Simulation summary

Pb4SnS3Se2 (I4/mmm) / PET-MAD-S 1.6 (machine-learned potential) / volume 27.5 Å³ per atom
TaV2Si6 (C222), -1.5% biaxial strain in the (001) plane / r2SCAN / volume 12.9 Å³ per atom